Calculated properties

## In3AsS2 (Immm)
PBEsol results
lowest ω_opt(Γ) (< 0 if imaginary): 58.74 cm⁻¹

## tetragonal ordered CdSn₀.₅Si₀.₅As₂ (I-42m, no. 121)
LDA results
lowest ω_opt(Γ) (< 0 if imaginary): 47.26 cm⁻¹

## cubic Mg₃ZnN (Pm-3m, no. 221)
SevenNet-0 (machine-learned potential) results
lowest ω_opt(Γ) (< 0 if imaginary): 77.13 cm⁻¹

## orthorhombic TaNi₅ (Cmmm, no. 65)
HSE06 results
lowest ω_opt(Γ) (< 0 if imaginary): 141.7 cm⁻¹

## triclinic ordered ZnGePSb₀.₅As₀.₅ (P1, no. 1), +2.4% biaxial strain in (001), no Poisson relaxation
r2SCAN results
lowest ω_opt(Γ) (< 0 if imaginary): 78.65 cm⁻¹

## tetragonal Ga₂AlP₃ (I-4m2, no. 119)
PBEsol results
lowest ω_opt(Γ) (< 0 if imaginary): 95.56 cm⁻¹
κl,avg (300 K): 45.12 W/m·K
phonon thermal conductivity κph in the plane normal to c at room temperature: 48.07 W/m·K
isotopically pure lattice thermal conductivity κ_pure at room temperature, averaged over x, y and z: 46.33 W/m·K

## cubic MnIrCoGe (F-43m, no. 216), at 9 GPa
r2SCAN results
lowest ω_opt(Γ) (< 0 if imaginary): 196.8 cm⁻¹

## rhombohedral Cr₃N₂ (R-3m, no. 166)
PBEsol results
lowest ω_opt(Γ) (< 0 if imaginary): 176.5 cm⁻¹